| crystal | symmetry | theory | result |
|---|---|---|---|
| VW3Mo2 | Cmmm | r2SCAN | volume 15.4 Å³/atom |
| Ti3Ga2Sn | Cmmm | r2SCAN | states at the Fermi level per eV per atom of its element (Ti 3d) 0.81; states at the Fermi level per eV per atom of its element (Ga 4s) 0.030; states at the Fermi level per eV per atom of its element (Ga 4p) 0.11; states at the Fermi level per eV per atom of its element (Sn 5s) 0.023; states at the Fermi level per eV per atom of its element (Sn 5p) 0.096 |